Computed values

r2SCAN+rVV10//rev-vdW-DF2 run on AlH(CH₃)₂Cl* → AlH(CH₃)Cl* + CH₃* on Al/Ru-terminated RuAl(110) (remark: this method puts whole depositions too far uphill; the slab's lower magnetic state isn't used) finished: surface reaction energy ΔE, each adsorbate in its own cell = -0.78 eV